Simulation summary

| Formula | Symmetry | System | Theory | Remark | Result |
|---|---|---|---|---|---|
| NbMo3Co3 | P-6m2 | -0.75% uniaxial strain along [11-20] | PET-OMat-S (machine-learned potential) | - | energy relative to the unstrained structure 0.784 meV atom⁻¹; uniaxial tensile stress (negative in compression) -2.443 GPa |
| trigonal Cu2SnBi | P3m1 | - | PET-OMat-S (machine-learned potential) | - | VRH shear modulus G 23.87 GPa; polycrystalline Young's modulus (Hill) 64.16 GPa; highest Γ-point phonon frequency of the simulation cell 217.3 1/cm; relative energy vs. the P-3m1 ordering with 50% heteroatomic pairs -1.161 meV atom⁻¹; Poisson's ratio (Voigt–Reuss–Hill average) 0.344; longitudinal wave velocity of the polycrystalline aggregate 3.307 km/s |
| CoNi5Al2 | I4/mmm | - | DFT-HSE06 | - | density of states N(E) averaged over approximately E_F ± 0.2 eV 0.280 states/eV per atom; electron spin polarization in an energy window around E_F 1.86 %; highest spin moment of any atom 2.004 μ_B |
| PdInSn | P4mm | at 4 GPa | SevenNet-l3i5 (machine-learned potential) | - | average volume per atom 21 Å^3/atom |
| trigonal Zr3PtS6Se2 | P3m1 | - | r2SCAN+D3(BJ) | - | average volume per atom 23 Å^3/atom |
| MnCoAl4O8 | F-43m | - | r2SCAN+rVV10 | not the ground state | highest spin moment of any atom 4.138 μ_B |
| rhombohedral Cu3Ag3In2 | R-3m | (10-10) in-plane biaxial strain of -3% | DFT-r2SCAN | - | half-trace of the in-plane stress tensor (compression negative) -4.690 GPa |
| tetragonal YbCuIn5 | P4/mmm | - | DFT-PBEsol | - | average volume per atom 22 Å^3/atom |